Calculations on an As vacancy with added H near the interface of Al2O3 on In0.5Ga0.5As(001) terminated by arsenic (1.1 Å into the In0.5Ga0.5As from interface 1, the upper As-terminated (001) face of In0.5Ga0.5As against Al2O3) with HISS (remark: one site in one model; one charge is only metastable; the passivant doesn't stay bonded at the defect; its depth differs with its charge; the same calculation in HSE06 missed its lab check) yield a defect transition level (+4/+2) above EV of In0.5Ga0.5As of -0.56 eV.